With HSE06+D3(BJ), we obtain for Pt3Se4Te2 (space group Cm) (at 3 GPa) a density of electronic states g(E) within roughly 0.2 eV on either side of the Fermi level of 0.199 states/eV per atom.
Calculations on V8W intermetallic (space group I4/mmm) with rev-vdW-DF2 yield a density of electronic states g(E) within roughly 0.2 eV on either side of the Fermi level of 1.512 states/eV per atom.
With r²SCAN, we obtain for Nb3CoNi2Si3 (niobium cobalt nickel silicide) (space group P3m1) (on the lattice of V3CoNi2Si3) a density of electronic states g(E) within roughly 0.2 eV on either side of the Fermi level of 0.383 states/eV per atom.
With SCAN, we obtain for AgCu3 intermetallic (space group C2/m) (+2.4% biaxial strain in the (001) plane, other dimensions held) a density of electronic states g(E) within roughly 0.2 eV on either side of the Fermi level of 0.298 states/eV per atom and an average Fermi velocity of 10.35 10⁵ m/s.
With GGA-PBEsol, we obtain for TaRhCu2 intermetallic (space group Pmmn) a density of electronic states g(E) within roughly 0.2 eV on either side of the Fermi level of 0.492 states/eV per atom.
Calculations on YPt2Ge2 (yttrium platinum germanide) (space group P4/nmm) with SOGGA11 yield a density of electronic states g(E) within roughly 0.2 eV on either side of the Fermi level of 0.504 states/eV per atom.
Calculations on MgCoIrSn intermetallic (space group F-43m) (+3% biaxial strain in the (110) plane, other dimensions held) with revTPSS yield a density of electronic states g(E) within roughly 0.2 eV on either side of the Fermi level of 0.453 states/eV per atom, an average Fermi velocity of 5.236 10⁵ m/s, a near-EF spin polarization of 28.65 % and a highest spin moment of any atom of 0.832 μB.
Calculations on NaBa2PtO6 (sodium barium platinum oxide) (space group P4/mmm) with r²SCAN yield a density of electronic states g(E) within roughly 0.2 eV on either side of the Fermi level of 1.189 states/eV per atom.
With SOGGA, we obtain for Mn6CN2 (space group P-31m) a density of electronic states g(E) within roughly 0.2 eV on either side of the Fermi level of 0.808 states/eV per atom, a near-EF spin polarization of 11.66 % and a highest spin moment of any atom of 1.813 μB.
With r2SCAN-L, we obtain for a 2D form of HfZrTaS6 (hafnium zirconium tantalum sulfide) (+1.2% biaxial strain in its plane) a density of electronic states g(E) within roughly 0.2 eV on either side of the Fermi level of 0.388 states/eV per atom, a total energy per atom referenced to zero strain of 3.212 meV per atom and an average in-plane stress (tensile positive) of 1.211 N/m.
Calculations on Hf6CoSe2 (space group P-62m) with GGA-PBEsol yield a density of electronic states g(E) within roughly 0.2 eV on either side of the Fermi level of 0.523 states/eV per atom.
With GGA-PBEsol, we obtain for WC-type MoC a density of electronic states g(E) within roughly 0.2 eV on either side of the Fermi level of 0.213 states/eV per atom, an average Fermi velocity of 5.672 10⁵ m/s, a Hill shear modulus of 255.4 GPa, a VRH-averaged elastic modulus E of 623.3 GPa, a single-crystal elastic constant C11 of 649.4 GPa and a single-crystal elastic constant C12 of 229.4 GPa.
With r²SCAN, we obtain for ordered PtCoGe0.5Si1.5 (space group Pm) a density of electronic states g(E) within roughly 0.2 eV on either side of the Fermi level of 0.201 states/eV per atom.
Calculations on Pb2Ge3 (lead germanide) (space group R3m) with BEEF-vdW yield a density of electronic states g(E) within roughly 0.2 eV on either side of the Fermi level of 0.168 states/eV per atom.
With AM05, we obtain for Ba2LaCoO6 (barium lanthanum cobalt oxide) (space group Fm-3m) a density of electronic states g(E) within roughly 0.2 eV on either side of the Fermi level of 0.533 states/eV per atom, a near-EF spin polarization of -99.19 % and a highest spin moment of any atom of 1.350 μB.
With HSEsol, we obtain for ScIrRh2 intermetallic (space group P4/mmm) a density of electronic states g(E) within roughly 0.2 eV on either side of the Fermi level of 0.662 states/eV per atom and an average Fermi velocity of 5.155 10⁵ m/s.
Calculations on GdAg2In (space group Fm-3m) (+6.75% shear strain between [110] and [001]) with HISS yield a density of electronic states g(E) within roughly 0.2 eV on either side of the Fermi level of 0.269 states/eV per atom, a near-EF spin polarization of -12.31 % and a highest spin moment of any atom of 7.108 μB.
Calculations on Nb6Mg3Ag intermetallic (space group Amm2) with r²SCAN yield a density of electronic states g(E) within roughly 0.2 eV on either side of the Fermi level of 0.715 states/eV per atom, a Hill shear modulus of 42.27 GPa, a VRH-averaged elastic modulus E of 110.3 GPa, a Hill-averaged Poisson ratio of 0.305, a polycrystalline longitudinal elastic wave velocity vl of 4.823 km s⁻¹ and a shear sound speed (polycrystalline) of 2.554 km s⁻¹.
Calculations on ThCr2Si2-type BaRh2As2 (space group I4/mmm) (-1% uniaxial strain along [001]) with MS2 yield a density of electronic states g(E) within roughly 0.2 eV on either side of the Fermi level of 0.606 states/eV per atom.
Calculations on LuScMn4C4 (lutetium scandium manganese carbide) (space group F222) (+3.6% biaxial strain in the (001) plane) with MVS yield a density of electronic states g(E) within roughly 0.2 eV on either side of the Fermi level of 0.808 states/eV per atom.
Calculations on MgLaNi2Al2 (space group P-3m1) with LDA yield a density of electronic states g(E) within roughly 0.2 eV on either side of the Fermi level of 0.669 states/eV per atom.
Calculations on InGa3N3Sb (space group Cm) (on the lattice of InAl3N3Sb) with HSE12s yield a density of electronic states g(E) within roughly 0.2 eV on either side of the Fermi level of 0.168 states/eV per atom.
Calculations on Hf2NbIn (space group Cmcm) with r2SCAN+SOC yield a density of electronic states g(E) within roughly 0.2 eV on either side of the Fermi level of 0.858 states/eV per atom.
With MS-B86bl, we obtain for DyHgPb intermetallic (space group F-43m) a density of electronic states g(E) within roughly 0.2 eV on either side of the Fermi level of 2.865 states/eV per atom, an average Fermi velocity of 1.013 10⁵ m/s, a near-EF spin polarization of -83.99 % and a highest spin moment of any atom of 4.384 μB.